The etch reaction CuCl2(s) + 2 HBr(g) → CuBr2(g) + 2 HCl(g) of bulk CuCl2 (space group C2/m) was studied in rev-vdW-DF2//r²SCAN+rVV10 (remark: only r2SCAN+rVV10 has a lab check's verdict; its electronic state is in doubt), where its overall reaction energy per atom removed equals 1.11 eV.
A C atom (bonded to 2 O and C, and to Si of the surface) of intact adsorbed EtCOOH on pristine p(2×2)-reconstructed Si(100) with buckled dimers (surface coverage 0.85 nm⁻²) was studied in PBEsol ΔSCF on r²SCAN+rVV10 geometries, where its core-level C 1s binding energy (from the vacuum level of the adsorbate-free surface, calibrated to one measured line) equals 291.65 eV.
Within scalar-relativistic LDA, a pair of neutral He and In atoms in vacuum (state: lowest found, energy reference: free atoms) (remark: not checked against measurements) is found to have an interaction energy (2.2 Å apart) of 0.158 eV, an interaction energy (2.4 Å apart) of 0.042 eV, an interaction energy (2.6 Å apart) of -0.009 eV and an interaction energy (2.8 Å apart) of -0.027 eV.
Within hybrid DFT (HSE06), vanadium substituting for W next to a vacancy of Se in an isolated, free-standing 2H-WSe$_{2}$ monolayer (remark: such sites, shapes and spins missed their lab check) is found to have a net spin moment (charge +1) of 2 μB, a distance from the V atom to its nearest neighbour, Se (charge +1) of 2.44 Å, a Bader charge of the V atom (charge +1) of 1.25 e, a net spin moment (charge 0) of 1 μB, a distance from the V atom to its nearest neighbour, Se (charge 0) of 2.44 Å and a Bader charge of the V atom (charge 0) of 1.25 e.